Computed values

## rhombohedral LaYP₂ (lanthanum yttrium phosphide) (R-3m)
LDA results
remark: doubtful: it includes the strain energy of another functional's geometry
ΔE_f: -1.60 eV per atom

## tetragonal KHBr₂ (I4/mcm), chlorine on the bromine site, 1-in-16 replacement
WC results
computed widest band gap in the vicinity of the Fermi level: 4.802 eV
computed energy separation between the highest filled and lowest empty states: 4.802 eV

## hexagonal Hf-Fe-Al compound Hf₂Fe₃Al (P6₃/mmc), scandium on the hafnium site, 1-in-12 replacement
v2-sregTM results
density of states within about 0.4 eV of the Fermi energy: 0.599 states/eV per atom
spin polarization near the Fermi level: 5.05 %
total spin moment m_s of the cell: 21.39 μ_B
highest spin magnetic moment among all atomic sites: 1.546 μ_B

## tetragonal CsKNa₂Te₂ (cesium potassium sodium telluride) (P4mm), neutral interstitial neon atom, 24-site supercell, all Δμ = 0 relative to the elemental phases
PBEsol results
E_form: 0.29 eV

## Ni2SiO4 (Fd-3m), Hf substituting for Ni, 1 in 8
r2SCAN results
remark: doubtful
energy of substitution: -2.71 eV

## tetragonal VPO₅ (P4/nmm), ultrathin sheet, layer count 1
LDA results
reciprocal of the direction-averaged inverse hole effective mass: 1.531 mₑ

## orthorhombic La-Fe-Al compound LaFeAl₄ (Pmma), (001) surface, 13.8 Å thick
AM05 results
remark: doubtful: it includes the strain energy of another functional's geometry
surface energy: 1.32 J/m²

## hexagonal Y-Pd-In compound Y₆PdIn₂ (P-62m), neutral native indium interstitial, 27-atom supercell
r2SCAN results
largest displacement of a host atom: 2.143 Å

## In3Al3PSb5 (P3m1), neutral Sb-on-In antisite (next to 4 Sb), 36-atom cell, from the pure elements
PBEsol results
remark: doubtful: it includes the strain energy of another functional's geometry
E_form: 1.33 eV

## trigonal NaSrLaF₆ (sodium strontium lanthanum fluoride) (P3), oxygen on the fluorine site (next to 8 F, 1 La, 1 Na and 2 Sr), doped with 8.33% oxygen
DD-r2SCANH results
remark: doubtful
computed widest band gap in the vicinity of the Fermi level: 7.516 eV

## rhombohedral LaHCl₂ (R3m), ultrathin sheet, 3-layer stack
HISS+SOC results
remark: doubtful
ionization energy: 8.88 eV

## tetragonal Al₂Te₃ (aluminum telluride) (I4₁md), neutral tellurium vacancy (3-fold site), 40-atom supercell
HSE06 results
computed widest band gap in the vicinity of the Fermi level: 1.585 eV
computed energy separation between the highest filled and lowest empty states: 1.585 eV
measured: undoped Al2Te3 (hexagonal, P63mc): band gap 2.3 eV

## hexagonal TaSnSe₂ (tantalum tin selenide) (P-6m2), (11-20) surface, 5.1 Å thick
r2SCAN results
surface energy: 0.87 J/m²

## tetragonal LaIr₂Ge (lanthanum iridium germanide) (I4₁/amd), neutral lanthanum vacancy, 32-atom supercell
r2SCAN results
average displacement of first-nearest-neighbor atoms away from the defect site: -0.034 Å
largest displacement of a host atom: 0.128 Å

## orthorhombic Np₂Na₆O₇N (Cmmm), dopants close together
PBEsol results
total spin moment m_s of the cell: 6 μ_B
highest spin magnetic moment among all atomic sites: 1.586 μ_B
pair binding energy (negative = bound): -0.021 eV

## triclinic MnTiVSe₄ (manganese titanium vanadium selenide) (P1), zirconium on the titanium site, 1-in-4 replacement
PET-OMat-S (machine-learned potential) results
energy of substitution: -0.41 eV

## CoAlCl₆ (cobalt aluminum chloride), rhodium on the cobalt site in a sheet, 1-in-4 replacement
HSE06 results
computed widest band gap in the vicinity of the Fermi level: 3.329 eV
computed energy separation between the highest filled and lowest empty states: 3.329 eV

## Bi2Se3O10 (C2/c), As substituting for O (site 4 of 5), 1 in 20
HSE06 results
computed widest band gap in the vicinity of the Fermi level: 1.778 eV
computed energy separation between the highest filled and lowest empty states: 1.778 eV
total spin moment m_s of the cell: 1 μ_B

## chalcostibite CuSbS₂, silicon on the sulfur site (3-fold site), 1-in-16 replacement
MACE-MPA-0+D3(BJ) (machine-learned potential) results
energy of substitution: 1.77 eV

## rhombohedral In₃GaTe₄ (indium gallium telluride) (R-3m)
PBEsol results
incompressibility: 49 GPa

## tetragonal Zr₂AgS₄ (zirconium silver sulfide) (I4₁/amd), tantalum on the zirconium site, 1-in-8 replacement
mBEEF results
density of states within about 0.4 eV of the Fermi energy: 0.342 states/eV per atom

## cubic Ir-Rh-Zn-In compound IrRhZnIn (P-43m)
BEEF-vdW results
remark: doubtful
density of states within about 0.4 eV of the Fermi energy: 0.393 states/eV per atom

## trigonal TiWN₂ (titanium tungsten nitride) (P3m1), neutral nitrogen vacancy (next to 4 W), 32-site supercell, all Δμ = 0 relative to the elemental phases
r2SCAN results
E_form: 1.34 eV

## orthorhombic Ta-Nb-W compound Ta₂NbW₃ (Cmmm), neutral tungsten on the tantalum site (site 2 of 3), 36-atom supercell
r2SCAN results
density of states within about 0.4 eV of the Fermi energy: 0.668 states/eV per atom

## tetragonal BiYO₂I₂ (P4mm)
MACE-MPA-0+D3(BJ) (machine-learned potential) results
lowest zone-centre optic mode frequency (negative when imaginary): 44.72 cm-1

## tetragonal GaB₄P₄Sb (I-4), neutral phosphorus vacancy, 30-site supercell, all Δμ = 0 relative to the elemental phases
N12 results
remark: doubtful: it includes the strain energy of another functional's geometry
E_form: 4.69 eV

## PdAu12Ag3 (P4/mmm), neutral Ag-on-Au antisite (site 4 of 5), 32-atom cell, from the pure elements
AM05 results
remark: doubtful: it includes the strain energy of another functional's geometry
E_form: -0.07 eV

## tetragonal Mg-La-Zn compound Mg₂LaZn₂ (I4/mmm), (100) surface, 4.3 Å thick
PBEsol results
surface energy: 0.99 J/m²

## tetragonal W-Cr-Co compound WCrCo₂ (P4/mmm)
r2SCAN+rVV10 results
density of states within about 0.4 eV of the Fermi energy: 0.771 states/eV per atom

## tetragonal Pt-Cu compound Pt₃Cu₂ (P4/m)
PBEsol results
lowest zone-centre optic mode frequency (negative when imaginary): 87.98 cm-1

## TaSe₂ (tantalum selenide), ultrathin sheet
r2SCAN+D3(BJ) results
computed energy separation between the highest filled and lowest empty states: 0.000 eV

## CaAg3Ga3 (P21/m)
HSE12s results
computed energy gap: 0.00 eV